First-principles data

formula, case, theory, remark, Al 2p3/2 binding energy shift relative to the substrate peak [eV]
F-terminated amorphous Al2O3 (7.2 F nm⁻²), "surface Al atom (bonded to F and 2 O, and to C of the adsorbate; 1.1 Å below the adsorbate-free surface's top heavy atom) beside reacted CF2 (split into CF (on Al and O) and F (on Al)), surface coverage 0.90 nm⁻²", HSE06 ΔSCF on r2SCAN+rVV10 geometries, "its lab check passed, but had no case like this; one small patch, and a learned potential made the glass; the surface is metastable, as it has a lower form; other products may be lower", -0.59